SiH3CH3* → SiH2CH3* + H* on Cl-precovered, Si-terminated Mo3Si(110) (8.9 Cl/nm²), 1.35 nm² cell by r2SCAN+rVV10//rev-vdW-DF2 (remark: not checked against measurements; the layer rearranges into a higher form than its reference, and a lower one may exist) -> reaction energy at infinite separation of the adsorbed species 0.43 eV
a 6-layer stack of BN in Ab Bc Ca Bc Ab Bc stacking, sites lettered from the bottom, anions in capitals by DFT-LDA (remark: not checked against measurements; the LDA lacks long-range dispersion) -> interlayer binding energy per interface 10.28 meV/Å^2
Al(CH3)3 adsorbate on the Al termination of Al3Ti(110) with an existing CH3 adlayer (8.6 CH3 nm⁻²), 1.4 nm² cell by rev-vdW-DF2 (remark: the surface itself rearranges; the layer rearranges into a lower form than its reference; an adsorbed state may be short-lived; it may split as it lands; the layer has a lower arrangement that the search missed; the layer is metastable) -> longest Al-C bond length in the adsorbate 1.98 Å
reaction Co(Me-amd)2* → Co(CH3NC(CH3)NCH2)(Me-amd)* + H* on Co/Si-terminated CoSi(100) precovered with 2.6 N(CH3)2 per nm², 1.56 nm² cell, Me-amd: N,N'-dimethylacetamidinate by RPBE//rev-vdW-DF2 -> saddle-point energy with respect to the gaseous reactant 2.11 eV
N vacancy near the interface of Si3N4 on the polar faces of Al0.25Ga0.75N, 5.5 Å into the amorphous Si3N4 from interface 1, the metal face, (0001), of Al0.25Ga0.75N against Si3N4, at a site bonded to 3 Si by TASK (remark: one site in one model; the defect moves or rebonds away from this site; the same calculation in HSE06 missed its lab check) -> effective correlation energy U_eff at charge state 0 -1.25 eV
β-Ga2O3 (space group C2/m), lithium substitutional on gallium adjacent to a silicon substitutional on gallium (LiGa–SiGa), charge +1, at a 4-fold site of Ga, C1 symmetry, local vibrational mode: the 3rd highest of 3, mainly a stretch of O-Si by r²SCAN (remark: its lab check passed, but had no case like this; may lie within the host's longitudinal optical band) -> change in harmonic wavenumber when the defect's silicon-28 atom is replaced by silicon-30 -6.5 cm^-1
3-layer stack of α-In2Se3-type In2S3 (fourfold side up) in AcBbA BaCcB CbAaC stacking, sites lettered from the bottom, anions in capitals by rev-vdW-DF2 with spin-orbit coupling (remark: not checked against measurements; rough, as the gap is nearly or fully closed) -> valence-band maximum (VBM) aligned to the vacuum above the slab (at a fraction 0.29 of the Γ→M line) -4.414 eV, layer 1 contribution to the VBM (layers counted from the bottom) 100 %, layer 2 contribution to the VBM (layers counted from the bottom) 0.00 %, layer 3 contribution to the VBM (layers counted from the bottom) 0.00 %, vacuum-aligned CBM at fractional position 0.11 along Γ→K (top-side vacuum reference) -4.455 eV, fraction of the CBM probability density in layer 1 from the bottom 99 %
reaction HI* → H* + I* on Mo(110) precovered with 2.3 acac per nm², 1.75 nm² cell, acac: acetylacetonate by harmonic transition-state theory on optB88-vdW//rev-vdW-DF2 (remark: the same calculation in rev-vdW-DF2 missed its lab check on clean surfaces' barriers; the layer has a lower arrangement that the search missed; the saddle is mainly another motion than the bond's breaking) -> log10 kf(200 °C) in s⁻¹ 6.7, log10 kf(300 °C) in s⁻¹ 7.8, log10 kf(400 °C) in s⁻¹ 8.5
the aqueous reaction H2O + SiF3(SiH2OH) → SiH3(OH) + SiF3(OH), undissociated molecules at 1 mol/L in pure water, no explicit solvent by PBE0-D3(BJ)/SMD//B3LYP-D4 (remark: checked against only a few measurements) -> reaction free energy at 25 °C -112.2 kJ/mol
fluorinated m-ZrO2 (001) surface, bridging F density 7.5 nm⁻², following replacement of 5.6 O nm⁻² at 2 F per O, reaction O(surface) + 2 HF(g) → 2 F(surface) + H2O(g), 1.07 nm² cell by RPA@PBEsol//r2SCAN+rVV10 (remark: not checked against measurements) -> mean reaction energy between zero coverage and this coverage -1.25 eV
AlN, zirconium substitutional on aluminum adjacent to an aluminum vacancy (ZrAl–VAl), charge -1, spin 1/2, about C1 symmetry, nucleus: Zr with 5 N at 1.93 to 2.52 Å, part of the defect, 4.27 Å from the atom with the most spin by DD-PBE0 on HSE06 geometries (remark: the isotropic part lacks core polarization) -> ⁹¹Zr anisotropic hyperfine coupling constant b (A∥ = a + 2b) -0.15 MHz
nitrogen incorporated in place of oxygen in an amorphous Ga-Zn-O network (Ga-to-Zn ratio of 1 to 2), charge +1, as N bonded to an O, with O bonded to Ga at 1.93 Å, Zn at 2.03 Å, and N bonded to Ga at 1.87 Å, Zn at 1.99 Å, Zn at 2.05 Å by r²SCAN (remark: a learned potential made the glass) -> O–N bond distance 1.526 Å, highest harmonic vibrational frequency of the defect atoms (host fixed) 784 cm^-1, Bader charge q_Bader of that O -0.91 e, Bader charge q_Bader of that N -0.91 e